Calculated properties

| Formula | System | Method | Effective mass of electrons [m0] |
|---|---|---|---|
| wurtzite AlN | -1% biaxial strain in the (0001) plane | r²SCAN+rVV10 | 0.31 |